Within r²SCAN, Au2In2Sb (P-3m1) (uniaxial strain ε = -1.5% along [11-20]) is found to have a lowest ω_opt(Γ) (< 0 if imaginary) of 47.04 cm-1.

Within SG4, NaSnAlF6 (P1) (remark: doubtful) is found to have an electron effective mass m* of 0.80 m_0.

Within HSE, NbWMoC3 (Amm2) is found to have a computed band gap of 0.00 eV.

InCrO2 (R-3m) (+1% biaxial strain in the (11-20) plane) was studied in MACE-MPA-0 (machine-learned potential), where its lowest ω_opt(Γ) (< 0 if imaginary) equals -44.41 cm-1.

Ta2Se (P4/nmm) was studied in vdW-DF, where its mean density of states in a window of roughly ±0.2 eV centred on E_F equals 0.712 states/eV per atom.

Within GGA-PBEsol, L12 VPd3 (+2.25% strain along the [111] axis, no transverse cell relaxation) (remark: not the ground state) is found to have a mean density of states in a window of roughly ±0.2 eV centred on E_F of 1.175 states/eV per atom, an average band velocity magnitude at E_F of 2.169 10⁵ m/s, a spin polarisation of the electronic states near the Fermi level of 89.20 %, a highest spin magnetic moment among all atomic sites of 1.350 μ_B and a σ_uniaxial (tensile > 0) of 7.762 GPa.

Within HSE06+D3(BJ), Ti2PtS3Se3 (P3m1) (remark: without LO-TO splitting) is found to have an ω_max(Γ) of 387 cm-1.

In3GaSe2S2 (Cm) (at 3 GPa) was studied in DFT-LDA, where its mean atomic volume equals 21.2 Å^3/atom.

Within HISS, BaScP (P4/nmm) is found to have a mean density of states in a window of roughly ±0.4 eV centred on E_F of 0.464 states/eV per atom.

SnGeSi (P-3m1) was studied in r2SCAN+SOC, where its mean atomic volume equals 25.6 Å^3/atom.

Within GGA-PBEsol, Mg3N2 (R-3c) is found to have a frequency of the highest optical mode at Γ in the computed cell of 550.0 cm-1.

Within HSE, Cs2AgRhH6 (P-3m1) is found to have a density of 4.326 g cm⁻³, an avg. NN distance r_NN of 2.026 angstrom, an a-axis length of 6.327 angstrom, a unit cell dimension c of 5.344 angstrom and an average Cs-site bond length (9 nearest neighbors) of 3.204 angstrom.

Within AM05, AlNbO4 (I-4m2) (I-4m2 before relaxation) is found to have a direction-averaged optical dielectric constant of 4.975, a directionally averaged long-wavelength refractive index of 2.230 and a refractive index difference n_e − n_o of -0.022.

Within DFT-LDA, B2NP (Pmn2_1) (external pressure of 9 GPa) is found to have a computed band gap of 0.23 eV.

Within BEEF-vdW, Ti4WMo3C4 (R3m) is found to have a computed band gap of 0.00 eV.

SiS (Cmc2_1) (biaxially strained by +3% in the (010) plane) was studied in r2SCAN+D3(BJ) (remark: without LO-TO splitting), where its ω_max(Γ) equals 573 cm-1.

Within r²SCAN, MgSc2SiO6 (R-3) (remark: without LO-TO splitting) is found to have an ω_max(Γ) of 763 cm-1.

Within DD-r2SCANH, Li4OI2 (I4/mmm) (on the lattice of Li4OBr2) is found to have a computed band gap of 6.49 eV.

Cu2GeS3 (Imm2) was studied in GGA-PBEsol (remark: without LO-TO splitting), where its ω_max(Γ) equals 386 cm-1.

Hg2Cd3S4Se (R3m) was studied in Stillinger-Weber (force field), where its bulk modulus equals 61 GPa.

Within GGA-PBEsol, MgZnSe2 (Cm) is found to have a static relative permittivity of 8.7.

Lu4PAsBiSb (P2/m) was studied in rev-vdW-DF2, where its mean density of states in a window of roughly ±0.2 eV centred on E_F equals 0.172 states/eV per atom.

BeAg2I2Br2 (Fmm2) was studied in PET-OMAD-S (machine-learned potential), where its bulk modulus equals 17 GPa.

Heusler ScCo2Sn (biaxially strained by +3% in the (001) plane) was studied in r²SCAN, where its lowest ω_opt(Γ) (< 0 if imaginary) equals 160.3 cm-1.